{"formula": "diamond cubic elemental silicon", "case": "Pt_{Si}–B_{Si}, charge -1, Cs symmetry, local vibrational mode: the 3rd highest of 3", "xc": "r2SCAN", "remark": "less sure, as it changed much in a smaller cell", "Δω_harm (¹¹B→¹⁰B at defect B) [cm⁻¹]": 21.8}
{"formula": "4H-carborundum", "case": "Cᵢ defect, 4H polytype, charge 0, Cs symmetry, local vibrational mode: the 3rd highest of 4, mostly of atoms other than the defect's C", "xc": "r2SCAN", "remark": "the ground state's spin is unsure", "harmonic isotope shift ν(¹³C) − ν(¹²C) for one C neighbor 1.36 Å from the defect's C [cm⁻¹]": -30.6}
{"formula": "monoclinic hafnium(IV) oxide", "case": "Oᵢ–Hᵢ, charge +1, at a 3-fold site of O, C1 symmetry, local vibrational mode: the 4th highest of 4, a bend or wag of H across its bond to O", "xc": "r2SCAN", "remark": "may lie within the host's longitudinal optical band", "harmonic wavenumber shift Δν for ¹⁸O-for-¹⁶O substitution at one oxygen atom 0.97 Å from the defect's hydrogen [cm⁻¹]": -2.4}